{"compound": "amorphous Ta2O5", "system": "one H2O molecule", "method": "r²SCAN+rVV10", "remark": "not checked against measurements; a learned potential made the glass; for the intact gas, which may also react with the glass; in some cells a lower path may be missing, or the top is approximate, as no saddle converged, or the gas reacts beyond the saddle, or one of the path's saddles is unconfirmed, so the barrier may be too low", "barrier to permeation (highest point of the easiest path through the glass, relative to the free gas, median over 5 cells) [eV]": 0.95, "barrier to permeation with zero-point energy (highest point of the easiest path through the glass, relative to the free gas, median over 5 cells) [eV]": 1.05, "barrier to diffusion (highest point of the easiest path through the glass, relative to the lowest site, median over 5 cells) [eV]": 2.06, "barrier to diffusion with zero-point energy (highest point of the easiest path through the glass, relative to the lowest site, median over 5 cells) [eV]": 2.03}
{"compound": "amorphous Si42C10O64 cell representing H-free SiOC with 9 at.% C", "system": "one Ar atom, diffusion bottleneck of a single cell, in an Si7O7 ring, centered 2.26 Å from the closest atom of the guest-free glass, closest contact d(Ar–O) = 2.60 Å", "method": "r²SCAN+rVV10", "remark": "not checked against measurements; the glass is a bond-switching model", "barrier to permeation (highest point of the easiest path through the glass, relative to the free gas) [eV]": 1.03, "barrier to diffusion (highest point of the easiest path through the glass, relative to the lowest site) [eV]": 1.30, "zero-point correction to the barrier to permeation [eV]": 0.03}
{"compound": "OSG (SiCOH) with two methyl groups per three Si atoms (modeled as Si27C18O45H54)", "system": "one NO molecule, single-cell bottleneck, center-to-nearest-atom distance 1.87 Å in the pristine glass, closest approach 2.32 Å between O and H", "method": "rev-vdW-DF2 on r²SCAN+rVV10 geometries", "remark": "not checked against measurements; the glass is a bond-switching model; the search can miss sites where the gas takes an electron or reacts", "barrier to permeation (highest point of the easiest path through the glass, relative to the free gas) [eV]": 0.42, "barrier to diffusion (highest point of the easiest path through the glass, relative to the lowest site) [eV]": 0.63}
{"compound": "amorphous SiBCN containing 8 atomic percent hydrogen (modeled as Si28B24N54C8H10)", "system": "one CH4 molecule, at one cell's bottleneck, in a ring of 3 Si, 4 B, 1 C and 6 N atoms, centred 1.37 Å from the nearest atom of the undisturbed glass, closest contact H to H 1.90 Å", "method": "r²SCAN on r²SCAN+rVV10 geometries", "remark": "not checked against measurements; the glass is a bond-switching model; for the intact gas, which may also react with the glass", "barrier to permeation (highest point of the easiest path through the glass, relative to the free gas) [eV]": 3.10, "barrier to diffusion (highest point of the easiest path through the glass, relative to the lowest site) [eV]": 3.26}